{"formula": "rhombohedral Ta4Nb3C6", "sg": "R3", "xc": "r2SCAN", "mass density [g/cc]": 11.47, "energy above the convex hull of competing phases [meV per atom]": 3, "E_coh [eV per atom]": 8.15, "electronic DOS g(EF) [per eV per atom]": 0.37}
{"formula": "rhombohedral Mn6Ni5CuAl4", "sg": "R3m", "xc": "r2SCAN", "mass density [g/cc]": 6.58, "energy above the convex hull of competing phases [meV per atom]": 39, "E_coh [eV per atom]": 4.17, "electronic DOS g(EF) [per eV per atom]": 0.67}
{"formula": "trigonal Ga2Al7", "sg": "P-3m1", "xc": "r2SCAN", "mass density [g/cc]": 3.73, "energy above the convex hull of competing phases [meV per atom]": 40, "E_coh [eV per atom]": 3.38, "electronic DOS g(EF) [per eV per atom]": 0.39}
{"formula": "orthorhombic KEr2CuS4", "sg": "Cmcm", "xc": "r2SCAN", "mass density [g/cc]": 5.30, "energy above the convex hull of competing phases [meV per atom]": -21}
{"formula": "monoclinic AlReO4", "sg": "P21/c", "xc": "r2SCAN", "mass density [g/cc]": 7.93, "energy above the convex hull of competing phases [meV per atom]": 7, "E_coh [eV per atom]": 6.12, "electronic DOS g(EF) [per eV per atom]": 0.09}
{"formula": "trigonal HfTe", "sg": "P-3m1", "case": "non-spin-polarized", "xc": "r2SCAN+rVV10", "mass density [g/cc]": 9.21, "E_coh [eV per atom]": 4.92, "electronic DOS g(EF) [per eV per atom]": 0.878}
{"formula": "tetragonal Zr2O2SeS", "sg": "P4mm", "xc": "r2SCAN+rVV10", "mass density [g/cc]": 6.30, "energy above the convex hull of competing phases [meV per atom]": 23, "E_coh [eV per atom]": 6.65}
{"formula": "orthorhombic BaLa2BC2O", "sg": "Cmcm", "xc": "r2SCAN", "mass density [g/cc]": 6.03, "energy above the convex hull of competing phases [meV per atom]": 118, "E_coh [eV per atom]": 5.91, "electronic DOS g(EF) [per eV per atom]": 0.37}
{"formula": "NiPt", "sg": "P63/mmc", "xc": "r2SCAN", "mass density [g/cc]": 15.88, "energy above the convex hull of competing phases [meV per atom]": 103, "E_coh [eV per atom]": 5.20, "electronic DOS g(EF) [per eV per atom]": 1.62}
{"formula": "trigonal Sr3Bi4O9", "sg": "P3", "xc": "r2SCAN+rVV10", "mass density [g/cc]": 7.47, "energy above the convex hull of competing phases [meV per atom]": 134, "E_coh [eV per atom]": 4.50}
{"formula": "monoclinic TlScGeS4", "sg": "P21", "xc": "r2SCAN", "mass density [g/cc]": 4.44, "energy above the convex hull of competing phases [meV per atom]": 50, "E_coh [eV per atom]": 4.17}
{"formula": "orthorhombic Ti2MoAl", "sg": "Pmma", "xc": "r2SCAN", "mass density [g/cc]": 5.64, "energy above the convex hull of competing phases [meV per atom]": 16, "electronic DOS g(EF) [per eV per atom]": 0.67}